DFT results

| Formula | Space group | System | Functional | Remark | Result |
|---|---|---|---|---|---|
| reaction Sc(Me-amd)2* → Sc(CH3NC(CH3)NCH2)(Me-amd)* + H* on Sc/Si-terminated ScSi(010) (axes c < a < b) | - | Me-amd: N,N'-dimethylacetamidinate | rev-vdW-DF2 | this method missed its lab check | activation energy from the adsorbed reactant 0.97 eV |
| pristine ZrN(100) | - | ordered monolayer of the phosphonic acid C4H11O3P (R-PO(OH)2 → RPO3H* + ½ H2, R = butyl), surface density 3.18 molecules per nm², 1 in each cell | optB88-vdW on rev-vdW-DF2 geometries | not checked against measurements | reaction energy per molecule relative to the uncoated surface and gas-phase molecules (negative = favorable) -4.50 eV |
| gaseous NbCl4(NEtMe)⁻ | - | doublet, anion of: tetrachloro(ethylmethylamido)niobium | ωB97X-D3(BJ) | - | most positive spin population of an individual chlorine atom from Hirshfeld analysis 0.05; sum of Hirshfeld atomic spin populations over the ethylmethylamido ligand 0.05 |
| Ga-Zn-O in the amorphous phase (Ga:Zn at. ratio 1:1) | - | Ga atom (bonded to 4 O; 3.23 Å from the defect) at interstitial H (charge -1; as a hydroxyl; nearest metals Ga at 2.5 Å, Zn at 2.6 Å, Zn at 2.8 Å, Zn at 2.8 Å and Ga at 3.1 Å) | r2SCAN meta-GGA | such values missed their lab check; a learned potential made the glass; metals trap two of the electrons; includes a lasting rearrangement of the glass | C_Q(⁷¹Ga) 16.0 MHz; electric-field-gradient (EFG) asymmetry η 0.47 |
| Ga-Zn-O in the amorphous phase (Ga:Zn at. ratio 1:5) | - | O atom (bonded to 1 Ga and 3 Zn; 2.83 Å from the defect) at an O vacancy holding two H (charge 0; as two H on metals; the missing O was bonded to 2 Ga and 1 Zn; nearest metals Ga at 1.8 Å, Zn at 2.0 Å, Ga at 2.8 Å, Zn at 3.2 Å and Zn at 3.3 Å) | r2SCAN meta-GGA | such values missed their lab check; a learned potential made the glass; includes a lasting rearrangement of the glass | ¹⁷O QCC (C_Q) -3.03 MHz; electric-field-gradient (EFG) asymmetry η 0.24 |
| wurtzite GaN | P6_3mc | Li–Li defect pair (Li_i–Li_Ga), charge 0, spin 1/2, about Cs symmetry, nucleus: N with 3 Ga at 1.94 to 1.97 Å and 1 Li at 1.96 Å, with the most spin | DD-PBE0 on HSE06 geometries | - | isotropic hyperfine parameter A_iso of ¹⁴N 23.0 MHz; ¹⁴N dipolar HFCC A_dip (A∥ = A_iso + 2A_dip) 33.3 MHz; e²Qq/h (¹⁴N) 3.74 MHz; ∫(ρ↑ − ρ↓) dV over the atom's Voronoi cell 0.698 electrons |
| I2* dissociation to 2 I* on NiSi(111) (Ni/Si termination, 13.0 O/nm² precoverage) | - | cell cross-section 1.16 nm^2 | harmonic transition-state theory on RPBE//rev-vdW-DF2 | the surface itself rearranges; the layer rearranges into a lower form than its reference; an adsorbed state may be short-lived; the layer has a lower arrangement that the search missed; counts from the reactant's rearranged layer; the top may be too high, as its layer is in a higher form than the reactant's; may include a further rebuilding of the surface; only an estimate, as no saddle converged | log10 of the rate constant of the forward reaction in s⁻¹ at 200 °C 4.3; log10 of the rate constant of the forward reaction in s⁻¹ at 300 °C 5.7; log10 of the rate constant of the forward reaction in s⁻¹ at 400 °C 6.7 |
| hydroxylated α-Al2O3(0001) surface with 15.3 bridging OH groups per nm² | - | band of the Al-O stretch of OH bonded to two Al (mixed with the bend of OH bonded to two Al; 2 modes per cell) at the reacting site before the step O-H* + O-Hf(OH)3* → (O)2Hf(OH)2* + H2O (earlier: HfCl4 binds at O-H and loses Cl as HCl, then H2O replaces the grafted group's Cl with OH, releasing HCl (three times)), supercell cross-section 1.4 nm² | rev-vdW-DF2 | such values missed their lab check in r2SCAN+rVV10; less sure, as it couples to atoms that were held | intensity-weighted mean harmonic frequency 689 1/cm |
| formation of HCO* and OH* from HCOOH* on molybdenum (110) precovered with (CH3)3CN at an areal density of 2.9 × 10¹⁴ cm⁻² | - | cell cross-section 1.75 nm^2 | harmonic transition-state theory on rev-vdW-DF2 | this method missed its lab check on clean surfaces' barriers | log10 of the rate constant of the forward reaction in s⁻¹ at 200 °C 10.0; log10 of the rate constant of the forward reaction in s⁻¹ at 300 °C 10.6; log10 of the rate constant of the forward reaction in s⁻¹ at 400 °C 11.0; log10 kb (s⁻¹ per site, unit coverages) at 300 °C -3.0 |
| aqueous-phase [Co(SO4)2(H2O)4]− | - | octahedral, singlet, ligand bound by 2 sulfuryl O; ligand, in any protonation state: sulfate | B3LYP-D4/C-PCM with no outer waters | - | highest harmonic vibrational frequency 3754 1/cm |
| CH3_ad on the Si termination of tetragonal WSi2(112) already bearing Br adatoms at an areal density of 6.4 nm⁻² | - | cell cross-section 1.24 nm^2 | rev-vdW-DF2 | the surface itself rearranges; the layer rearranges into a higher form than its reference, and a lower one may exist; the layer has a lower arrangement that the search missed | nearest-neighbour C_ads–Si_surf distance 1.89 Å; adsorbate C–H bond length 1.10 Å |
| HfC | Fm-3m | dissolved Ru, rich limits set by the pure elements or spontaneous vacancies, ignoring other compounds | PBEsol on r²SCAN geometries | not checked against measurements | equilibrium Ea for interstitial diffusion from the ground-state site, Hf-rich 6.18 eV; equilibrium Ea for interstitial diffusion from the ground-state site, C-rich 7.40 eV |